Computed values

Compound, Space group, System, Method, Remark, Result
tetragonal LuPb2, I4/mmm, -, PBEsol, -, "near-Fermi-level density of states (DOS, window half-width ≈ 0.2 eV) 0.888 states/eV per atom; average electron speed at the Fermi level 6.095 10⁵ m/s"
tetragonal YSc4Pd5 (110), P4/mmm, 9.4 Å film, HSE06, doubtful, "near-Fermi-level density of states (DOS, window half-width ≈ 0.2 eV) 0.535 states/eV per atom"
tetragonal ScZr4N4 (001), I4/m, 6.8 Å film, PBEsol, -, "near-Fermi-level density of states (DOS, window half-width ≈ 0.2 eV) 0.424 states/eV per atom"
Ti3Au5, P4/mmm, "(110) surface, 7.2 Å film", r2SCAN, -, "near-Fermi-level density of states (DOS, window half-width ≈ 0.2 eV) 0.729 states/eV per atom; spin polarisation near the Fermi level 11.98 %; largest on-site spin moment 1.054 Bohr magnetons"
monoclinic Hf6C3N2O (100), C2/m, 13.7 Å film, LDA, -, "near-Fermi-level density of states (DOS, window half-width ≈ 0.2 eV) 0.237 states/eV per atom"
tetragonal Nb2Au (100), P4/nmm, 8.4 Å film, LDA, -, "near-Fermi-level density of states (DOS, window half-width ≈ 0.2 eV) 0.788 states/eV per atom"
orthorhombic IrCo5Al6 (010), Cmmm, 18.2 Å film, HSE06, -, "near-Fermi-level density of states (DOS, window half-width ≈ 0.2 eV) 0.216 states/eV per atom"
tetragonal Hf3Mn2Pd, P4/mmm, -, PBEsol, -, "near-Fermi-level density of states (DOS, window half-width ≈ 0.2 eV) 0.543 states/eV per atom; Voigt–Reuss–Hill shear modulus 66.02 GPa; modulus of elasticity (Hill average) 176.0 GPa; C11 314.3 GPa; C12 100.2 GPa; C13 115.5 GPa"
Y4AgAl3, -, "(110) film, about 10 Å thick, with In for the outermost Al", r2SCAN, -, "near-Fermi-level density of states (DOS, window half-width ≈ 0.2 eV) 0.675 states/eV per atom"
hexagonal PtAuAg2, P-6m2, -, r2SCAN, -, "near-Fermi-level density of states (DOS, window half-width ≈ 0.2 eV) 0.328 states/eV per atom; average electron speed at the Fermi level 9.857 10⁵ m/s"
hexagonal Y6GaSn2 (10-10), P-62m, 14.2 Å film, PBEsol, -, "near-Fermi-level density of states (DOS, window half-width ≈ 0.2 eV) 1.600 states/eV per atom"
tetragonal Nb4SiBi2 (101), I4/mcm, 11.1 Å film, r2SCAN+SOC, -, "near-Fermi-level density of states (DOS, window half-width ≈ 0.2 eV) 0.694 states/eV per atom"
MgAgAs-type ErAuSn (110), -, 4.7 Å film, v2-sregTM, -, "near-Fermi-level density of states (DOS, window half-width ≈ 0.2 eV) 1.532 states/eV per atom; spin polarisation near the Fermi level -64.42 %; largest on-site spin moment 2.624 Bohr magnetons"
orthorhombic Y3C (010), Immm, 5.0 Å film, PBEsol, doubtful, "near-Fermi-level density of states (DOS, window half-width ≈ 0.2 eV) 1.049 states/eV per atom"
AuIn8, I4/mmm, -, HSE06, -, "near-Fermi-level density of states (DOS, window half-width ≈ 0.2 eV) 0.379 states/eV per atom"
Ag4Sn, I4/m, "(101) surface, 3.5 Å film", LDA, -, "near-Fermi-level density of states (DOS, window half-width ≈ 0.2 eV) 0.369 states/eV per atom"